DFT results

With optB88-vdW//rev-vdW-DF2, we obtain for TaBr<sub>5</sub>(ad) + Al(N(CH<sub>3</sub>)<sub>2</sub>)3(ad) → TaBr<sub>4</sub>(ad) + Al(N(CH<sub>3</sub>)<sub>2</sub>)3Br(ad) on Al<sub>3</sub>Ta(110) (Al-terminated) (remark: this method puts whole depositions too far uphill) a reaction energy (each species adsorbed separately) of -0.81 eV.
Calculations on CH<sub>2</sub>CH(a) → CH<sub>2</sub>(a) + CH(a) on the copper (111) surface with optB88-vdW//rev-vdW-DF2 (remark: not checked against measurements) yield a reaction energy (each species adsorbed separately) of 1.50 eV.
With optB88-vdW//rev-vdW-DF2, we obtain for the reaction Rh(PF3)3* → Rh(PF3)2* + PF3* on Rh(111) (remark: this method puts whole depositions too far uphill; a bond is so stretched that an adsorbate may be little more than its pieces) a reaction energy (each species adsorbed separately) of -0.18 eV.
With rev-vdW-DF2, we obtain for the reaction SiBr2Cl* → SiBr2* + Cl* on Si-terminated TaSi2(10-12) (remark: not checked against measurements) a reaction energy (each species adsorbed separately) of -0.20 eV.
Calculations on the reaction RuCp(CO)2* → Ru(CO)2* + (Cp)* on Ru(10-15) with r²SCAN+rVV10//rev-vdW-DF2 (remark: this method puts whole depositions too far uphill) yield a reaction energy (each species adsorbed separately) of -0.32 eV.
With optB88-vdW//rev-vdW-DF2, we obtain for the reaction SiH(CH3)3* → SiH(CH3)2* + CH3* on Ir(111) (remark: not checked against measurements) a reaction energy (each species adsorbed separately) of -0.80 eV.
Calculations on the reaction cyclo[C(CH3)N(CH3)SiHN(CH3)]* → cyclo[C(CH3)N(CH3)SiN(CH3)]* + H* on Co(0001) with RPBE//rev-vdW-DF2 (remark: not checked against measurements) yield a reaction energy (each species adsorbed separately) of -0.10 eV.
With rev-vdW-DF2, we obtain for the reaction SiO* → O* + Si* on Si-terminated NiSi2(111) (remark: not checked against measurements) a reaction energy (each species adsorbed separately) of 1.06 eV.
With rev-vdW-DF2, we obtain for WBr* + * → W* + Br* on W(110), with * a surface site (remark: this method puts whole depositions too far uphill) a reaction energy (each species adsorbed separately) of -0.19 eV.
With r²SCAN+rVV10, we obtain for the reaction O-H* + SiMe2(C2H4CF3)(NMe2) → O-SiMe2(C2H4CF3)* + HNMe2 (SiMe2(C2H4CF3)(NMe2) = (dimethylamino)dimethyl(3,3,3-trifluoropropyl)silane) on OH-terminated amorphous SiO<sub>2</sub> (4.1 OH nm⁻²) (1.45 nm² of surface per supercell) (remark: not checked against measurements; one patch of a glass that a learned potential made; the slab has a lower form) a reaction energy (from the separated reactants to the adsorbed products) of -1.61 eV, a reaction energy (from the separated reactants to the separated products) of -1.16 eV and a desorption energy of the gaseous product of 0.45 eV.
With r²SCAN+rVV10//rev-vdW-DF2, we obtain for the reaction Ta(CH3)3* → Ta(CH3)2* + CH3* on N-terminated ε-TaN(10-11) (remark: this method puts whole depositions too far uphill) a reaction energy (each species adsorbed separately) of -0.45 eV.
With RPBE//rev-vdW-DF2, we obtain for the reaction TiNI3* → TiNI2* + I* on N/Ti-terminated TiN(100) (remark: this method puts whole depositions too far uphill) a reaction energy (each species adsorbed separately) of -0.19 eV.
With RPBE//r²SCAN+rVV10, we obtain for the etch step *ReF3 + *F → ReF4(g) (the Re is an adatom, and takes F from the terrace) on Re(0001) with 1.0 F per nm² on its terrace (1.05 nm² cell) (remark: not checked against measurements) a reaction energy (to the adsorbed products, before desorption) of 0.39 eV and a reaction energy (to the adsorbed product in its lowest form found) of 0.18 eV.
With rev-vdW-DF2, we obtain for the reaction Sc(N(CH3)2)* + H* → Sc* + HN(CH3)2* on Al/Sc-terminated Al3Sc(111) (remark: this method puts whole depositions too far uphill) a reaction energy (each species adsorbed separately) of 0.98 eV.
With HSE06-D3(BJ)//r²SCAN+rVV10, we obtain for the etch step (*N)2(*NH)Si(NH2) + HF(g) + HF(g) → (*N)(*NH)SiF(NH2) + *NH + HF(g) (HF breaking the Si-N back bond (to *N), with a second HF as the proton's relay) on amorphous Si<sub>3</sub>N<sub>4</sub> with NH<sub>2</sub> and NH surface densities of 4.3 and 4.3 nm⁻² (scission of the 1.81 Å bond at the Si with starting Si-N bonds of 1.71, 1.71, 1.81 and 1.85 Å, in-plane cell area 1.16 nm²) (remark: not checked against measurements; one patch of a glass that a learned potential made; one site of one small amorphous model; the surface is metastable, as it has a lower form) a reaction energy (from the separated reactants to the separated products, at the best site found) of -2.18 eV.
With rev-vdW-DF2, we obtain for AlH<sub>2</sub>I* dissociation to AlH<sub>2</sub>* + I* on the NiAl(110) surface exposing both Al and Ni (remark: this method puts whole depositions too far uphill) a reaction energy (each species adsorbed separately) of -0.10 eV.